{"formula": "InGaZnO4 in the amorphous state", "case": "Ga atom (bonded to 4 O; 3.11 Å from the defect) at interstitial H (charge +1; as a hydroxyl; nearest metals In at 2.6 Å, Ga at 2.7 Å, Zn at 2.7 Å, Zn at 2.8 Å and Ga at 3.0 Å)", "xc": "r2SCAN", "remark": "such values missed their lab check; a learned potential made the glass", "quadrupole coupling C_Q of ⁷¹Ga [MHz]": -12.2, "field-gradient asymmetry η": 0.81}
{"formula": "amorphous In-Ga-Zn-O (In:Ga:Zn = 2:2:1)", "case": "Ga atom (bonded to 4 O at 1.82 to 1.89 Å) (the lower in coupling of 2 such), pristine, quenched model 1", "xc": "HSE06 on r2SCAN geometries", "remark": "such values missed their lab check; a learned potential made the glass", "quadrupole coupling C_Q of ⁷¹Ga [MHz]": -21.1}
{"formula": "Ga2O3 in the amorphous state", "case": "Ga atom (bonded to 4 O; 3.51 Å from the defect) at an O vacancy holding two H (charge +2; as one H on metal and a hydroxyl; the missing O was bonded to 3 Ga; nearest metals Ga at 1.8 Å, Ga at 1.8 Å, Ga at 2.6 Å, Ga at 3.1 Å and Ga at 3.5 Å)", "xc": "HSE06 on r2SCAN geometries", "remark": "such values missed their lab check; a learned potential made the glass", "quadrupole coupling C_Q of ⁷¹Ga [MHz]": 16.2}
{"formula": "amorphous In-Ga-Zn-O (In:Ga:Zn = 2:1:1)", "case": "Ga atom (bonded to 5 O at 1.88 to 2.02 Å), pristine, quenched model 4", "xc": "r2SCAN", "remark": "such values missed their lab check; a learned potential made the glass", "quadrupole coupling C_Q of ⁷¹Ga [MHz]": 15.0, "field-gradient asymmetry η": 0.69}
{"formula": "amorphous In-Ga-Zn-O (In:Ga:Zn = 1:3:2)", "case": "Ga atom (bonded to 4 O; 3.95 Å from the defect) at an O vacancy (charge 0; the missing O was bonded to 1 In, 1 Ga and 2 Zn; nearest metals Ga at 1.4 Å, Zn at 1.4 Å, In at 2.5 Å, Zn at 2.7 Å and Zn at 3.4 Å)", "xc": "r2SCAN", "remark": "such values missed their lab check; a learned potential made the glass", "quadrupole coupling C_Q of ⁷¹Ga [MHz]": 19.0, "field-gradient asymmetry η": 0.56}
{"formula": "amorphous InGaO_x (In/Ga = 1/1)", "case": "Ga atom (bonded to 4 O; 3.03 Å from the defect) at interstitial H (charge +1; as a hydroxyl; nearest metals In at 2.6 Å, In at 2.7 Å, In at 2.7 Å, In at 3.0 Å and Ga at 3.0 Å)", "xc": "r2SCAN", "remark": "such values missed their lab check; a learned potential made the glass; includes a lasting rearrangement of the glass", "quadrupole coupling C_Q of ⁷¹Ga [MHz]": 25.5, "field-gradient asymmetry η": 0.13}
{"formula": "amorphous In-Ga-Zn oxide (In:Ga:Zn = 1:2:1)", "case": "Ga atom (bonded to 4 O; 3.05 Å from the defect) at interstitial H (charge -1; as a hydroxyl; nearest metals Ga at 2.4 Å, In at 2.5 Å, Ga at 3.0 Å, In at 3.3 Å and Ga at 3.3 Å)", "xc": "LAK on r2SCAN geometries", "remark": "such values missed their lab check; a learned potential made the glass; metals trap two of the electrons, and in HSE06 such forms are almost never as stable as charge +1; includes a lasting rearrangement of the glass", "quadrupole coupling C_Q of ⁷¹Ga [MHz]": -5.0}
{"formula": "amorphous In-Ga-Zn-O (In:Ga:Zn = 1:1:2)", "case": "Ga atom (bonded to 4 O; 3.53 Å from the defect) at interstitial H (charge -1; as H on metal; nearest metals Zn at 1.7 Å, In at 1.9 Å, Zn at 3.2 Å, Ga at 3.3 Å and Ga at 3.3 Å)", "xc": "r2SCAN", "remark": "such values missed their lab check; a learned potential made the glass; usually not the lowest form at this charge", "quadrupole coupling C_Q of ⁷¹Ga [MHz]": -12.9, "field-gradient asymmetry η": 0.55}
{"formula": "amorphous InGaO_x (In/Ga = 1/2)", "case": "Ga atom (bonded to 4 O; to 5 O without the defect; 2.64 Å from the defect) at interstitial H (charge +1; as a hydroxyl; nearest metals Ga at 2.5 Å, Ga at 2.6 Å, In at 2.7 Å, Ga at 2.7 Å and In at 2.9 Å)", "xc": "r2SCAN", "remark": "such values missed their lab check; a learned potential made the glass; includes a lasting rearrangement of the glass; the sign means little, as η is near 1", "quadrupole coupling C_Q of ⁷¹Ga [MHz]": 13.6, "field-gradient asymmetry η": 0.97}
{"formula": "amorphous GaZnO_x (Ga/Zn = 5/1)", "case": "Ga atom (neighbours O at 1.75, 1.78 and 1.82 Å; nearest metal Ga at 3.01 Å; 2.43 Å from the defect) at an O vacancy (charge +2; the missing O was bonded to 2 Ga and 2 Zn; nearest metals Ga at 2.2 Å, Ga at 2.4 Å, Zn at 2.5 Å, Zn at 2.7 Å and Ga at 3.0 Å)", "xc": "LAK on r2SCAN geometries", "remark": "such values missed their lab check; a learned potential made the glass; includes a lasting rearrangement of the glass", "quadrupole coupling C_Q of ⁷¹Ga [MHz]": 59.4, "field-gradient asymmetry η": 0.49}
{"formula": "amorphous GaZnO_x (Ga/Zn = 1/1)", "case": "Ga atom (bonded to 4 O; 2.98 Å from the defect) at an O vacancy (charge +2; the missing O was bonded to 1 Ga and 3 Zn; nearest metals Ga at 2.1 Å, Zn at 2.2 Å, Zn at 2.2 Å, Zn at 2.2 Å and Ga at 3.0 Å)", "xc": "r2SCAN", "remark": "such values missed their lab check; a learned potential made the glass; includes a lasting rearrangement of the glass", "quadrupole coupling C_Q of ⁷¹Ga [MHz]": 12.0, "field-gradient asymmetry η": 0.22}
{"formula": "amorphous GaZnO_x (Ga/Zn = 1/2)", "case": "Ga atom (bonded to 4 O; 2.59 Å from the defect) at an O vacancy (charge +2; the missing O was bonded to 1 Ga and 2 Zn; nearest metals Zn at 2.1 Å, Ga at 2.5 Å, Zn at 2.5 Å, Ga at 2.6 Å and Ga at 3.7 Å)", "xc": "LAK on r2SCAN geometries", "remark": "such values missed their lab check; a learned potential made the glass", "quadrupole coupling C_Q of ⁷¹Ga [MHz]": -12.8}